Calculated properties

optB88-vdW//rev-vdW-DF2 run on acac ligand detachment from Ir(acac)3* to give Ir(acac)2* + acac* on Ir(111) with Zn preadsorbed at 15.5 × 10¹⁴ atoms/cm², 1.61 nm² cell, acac: acetylacetonate (remark: the same calculation in rev-vdW-DF2 missed its lab check on clean surfaces' barriers; the clean surface was searched harder than the layer; it binds differently on the clean surface; the clean surface's value is doubtful) finished: energy of the transition state less that on the clean surface, both relative to the gas = 2.18 eV
r2SCAN+rVV10//rev-vdW-DF2 run on HCOOH* → COOH* + H*, Ru(10-15), 1.2 chd nm⁻² precoverage, 1.69 nm² cell, chd: 1,3-cyclohexadiene (remark: the same calculation in rev-vdW-DF2 missed its lab check on clean surfaces' barriers; the clean surface was searched harder than the layer; the saddle is mainly another motion than the bond's breaking; the clean surface's cell may differ in width; the clean surface's value is doubtful) finished: energy of the transition state less that on the clean surface, both relative to the gas = 0.19 eV
rev-vdW-DF2 run on reaction SiH3Cl* → SiH2Cl* + H* on Si-terminated MnP-type RhSi(011) (axes b < a < c) precovered with 4.4 CH2CHCH2 per nm², 1.58 nm² cell (remark: this method missed its lab check on clean surfaces' barriers; the layer rearranges into a higher form than its reference, and a lower one may exist; DFT didn't follow the whole path; it binds differently on the clean surface) finished: energy of the transition state less that on the clean surface, both relative to the gas = 0.92 eV
r2SCAN+rVV10//rev-vdW-DF2 run on dissociation of adsorbed SiH2Cl2 into adsorbed SiH2Cl and adsorbed Cl on the Si-terminated (111) surface of NiSi2 precovered with 8.7 Cl per nm², 1.15 nm² cell (remark: the same calculation in rev-vdW-DF2 missed its lab check on clean surfaces' barriers; the barrier may be too high, as the path starts above the reactants' lowest state; the surface itself rearranges; the layer rearranges into a higher form than its reference, and a lower one may exist; it binds differently on the clean surface) finished: energy of the transition state less that on the clean surface, both relative to the gas = 2.79 eV